Calculated properties

ωB97M-V/SMD//B3LYP-D4 with no outer waters predicts that [Fe(C₄H₂O₄)(H₂O)₄]⁺ in aqueous solution (octahedral, sextet, ligand bound by 2 carboxyl O; ligand, in any protonation state: maleate) has a HOMO energy of -10.249 eV, a lowest virtual orbital energy ε_L (possibly a diffuse state) of -1.843 eV, a ΔG_solv (implicit solvent) of -450.2 kJ/mol and a dipole moment relative to the centre of mass of 20.16 D.
ωB97M-V/SMD//B3LYP-D4 with no outer waters predicts that the [TiO(C₂H₄O₂)₂(H₂O)₃]²⁺ complex in water (distorted octahedral, singlet, ligand bound by 2 carboxyl O, protonated at carboxyl O ×2; ligand, in any protonation state: acetate) has a HOMO energy of -11.769 eV, a lowest virtual orbital energy ε_L (possibly a diffuse state) of -0.449 eV, a ΔG_solv (implicit solvent) of -883.6 kJ/mol and a dipole moment relative to the centre of mass of 14.87 D.
ωB97M-V/SMD//B3LYP-D4 with no outer waters gives aqueous [AsO3(C6H5O2)]²⁻ (tetrahedral, singlet, ligand bound by 1 phenolic O, protonated at phenolic O; ligand, in any protonation state: catecholate) a HOMO energy of -8.156 eV, a lowest virtual orbital energy ε_L (possibly a diffuse state) of 0.965 eV, a ΔG_solv (implicit solvent) of -857.5 kJ/mol and a dipole moment relative to the centre of mass of 14.15 D.
ωB97M-V/SMD//B3LYP-D4 with no outer waters predicts that [Fe(C₅H₇O₂)₂(H₂O)₂]⁺ in aqueous solution (octahedral, sextet, ligand bound by 4 carbonyl O; ligand, in any protonation state: acetylacetonate) has a HOMO energy of -9.207 eV, a lowest virtual orbital energy ε_L (possibly a diffuse state) of -1.448 eV, a ΔG_solv (implicit solvent) of -231.7 kJ/mol and a dipole moment relative to the centre of mass of 6.35 D.